Q: What does r2SCAN give for the BaCaPt(001) surface (P4/nmm) (16.1-Å-thick slab)?
A: The electron work function is 2.55 eV.

Task: estimate the PBEsol result for Hg substituting for Al (site 2 of 6) in CoNi3Cu2Al6 (P4mm) (16.7% Hg).
Answer: lattice constant a 2.912 Å, c 17.73 Å, average of the 14 shortest interatomic distances from the doping site 2.847 Å and atomic volume change ΔΩ/Ω0 4.296 %

Q: What does LDA give for the monoclinic Cu2SiS3(010) surface (5.5-Å-thick slab) (remark: doubtful: it includes the strain energy of another functional's geometry)?
A: The surface energy σ is 0.66 J m-2.

Task: estimate the r2SCAN+SOC result for the (010) surface of WIrRh (P21/m) (4.3 Å film).
Answer: electron work function 5.02 eV

Q: What does LDA give for the (010) surface of SiS2 (Pna21) (11.6 Å film)?
A: The conduction band minimum below the vacuum level is 4.24 eV.

Q: What does r2SCAN give for a neutral Nb vacancy in Nb2WCN2 (P-6m2) (24-atom cell)?
A: The average outward displacement of the defect's nearest neighbors is 0.073 Å and the greatest distance moved by any host atom is 0.229 Å.

Task: estimate the r2SCAN result for FeCo5Ga6 (Immm).
Answer: volume 11.5 Å3/atom

Task: estimate the MACE-MPA-0 (machine-learned potential) result for the Zr4NiCu(100) surface (I422) (6.5-Å-thick slab).
Answer: surface energy σ 1.69 J m-2

Task: estimate the HSE06 result for the Ti2TaGe2(100) surface (P4/mbm) (13.5-Å-thick slab).
Answer: electron work function 4.22 eV

Task: estimate the r2SCAN result for neutral oxygen in an interstitial position (O_i) in SrZr2Pt2 (I4/mmm) (pure-element reservoirs, 25-atom supercell).
Answer: formation energy E_f -3.48 eV

Q: What does BLYP give for a zinc substitutional on aluminum (Zn_Al) (next to 4 Sb) in GaAl2PSb2 (P3m1) (1 in every 18 substituted)?
A: The theoretical energy gap between occupied and unoccupied states is 0.000 eV.

Task: estimate the LDA result for Bi substituting for Cd in Cu2CdSiS2Se2 (C2) (1 in 4) (remark: doubtful).
Answer: total spin magnetic moment of the cell 0.222 μB and maximum local spin moment 0.146 μB